Computed values

| compound | system | theory | remark | result |
|---|---|---|---|---|
| a 2-atom Cu cluster on Si(100)-(2×1), with one Cl on each dimer atom | lowest form found, unreacted with the surface | r²SCAN+rVV10 | this method missed its lab check; an atom lies within the surface; includes the cost of raising sunken adatoms to the surface; rests on an intact structure that is metastable against reacting with the surface | Eb/n relative to isolated adatoms (positive = attractive) 0.26 eV; dissociation energy for loss of one atom as an isolated adatom 0.52 eV |
| 3-atom Mg cluster on β-Si3N4(10-10) with 4.5 NH2 and 4.5 NH per nm² | lowest-energy geometry found, no chemical reaction with the support | GGA-PBEsol | the same calculation in r2SCAN+rVV10 missed its lab check; the flat form isn't level | Eb/n relative to isolated adatoms (positive = attractive) 0.38 eV; dissociation energy for loss of one atom as an isolated adatom 0.83 eV; excess energy per atom relative to the bulk metal 1.08 eV; average binding energy per atom of the supported cluster, free-atom reference (positive = bound) 0.63 eV |
| Co2 adsorbed on clean wurtzite ZnO(10-10) | lowest-energy geometry found, no chemical reaction with the support | r²SCAN+rVV10 | this method missed its lab check; rests on an intact structure that is metastable against reacting with the surface | Eb/n relative to isolated adatoms (positive = attractive) 0.43 eV; dissociation energy for loss of one atom as an isolated adatom 0.85 eV; average binding energy per atom of the supported cluster, free-atom reference (positive = bound) 2.90 eV |
| a 5-atom Sn cluster on bare TaC(100) | lowest form found, unreacted with the surface | GGA-PBEsol | the same calculation in r2SCAN+rVV10 missed its lab check; a larger cell may hold a lower, longer shape | Eb/n relative to isolated adatoms (positive = attractive) 0.07 eV; dissociation energy for loss of one atom as an isolated adatom 0.06 eV; reaction energy for dissociation into adsorbed fragments of 3 and 2 atoms -0.04 eV |
| a 4-atom Sn cluster on TiN(111), with a full layer of O in the places of the next N | lowest form found, unreacted with the surface | GGA-PBEsol | the same calculation in r2SCAN+rVV10 missed its lab check; an idealized termination | Eb/n relative to isolated adatoms (positive = attractive) -0.15 eV; dissociation energy for loss of one atom as an isolated adatom 0.46 eV; reaction energy for dissociation into adsorbed fragments of 2 and 2 atoms 0.86 eV |
| Re cluster with 4 atoms on Mo(110) | lowest-energy geometry found, no chemical reaction with the support | RPBE | the same calculation in r2SCAN+rVV10 missed its lab check | Eb/n relative to isolated adatoms (positive = attractive) 0.25 eV; dissociation energy for loss of one atom as an isolated adatom 0.56 eV; excess energy per atom relative to the bulk metal 0.92 eV; average binding energy per atom of the supported cluster, free-atom reference (positive = bound) 6.12 eV; reaction energy for dissociation into adsorbed fragments of 2 and 2 atoms 0.91 eV |